DFT results

LaOS (Cmce), V_S⁰ defect, S-rich by r²SCAN → unrelaxed formation energy 1.38 eV, change of net moment 0.0 μB
Ba3SnTeS4 (Cmcm), K_Ba defect, 8f site, fractional coordinates 0, 0.35, 0.02 by HSE (remark: further charges may be stable) → transition level above valence band (0/-1) 0.38 eV, transition level below conduction band (0/-1) 2.38 eV